Q: What does PET-MAD-S 1.6 (machine-learned potential) give for a La atom occupying a Ba lattice site (La(Ba)) in BaMg2Ga6 (space group Immm, orthorhombic) (1 of 4 replaced)?
A: The substitution energy is -0.28 eV.

Task: estimate the PBEsol+DMFT result for V2FePt3 (space group Cmmm) (remark: not the ground state).
Answer: largest lasting moment of a d shell in the paramagnet 1.835 μB, largest instantaneous moment of a d shell 2.427 μB and mass enhancement of the quasiparticles 2.461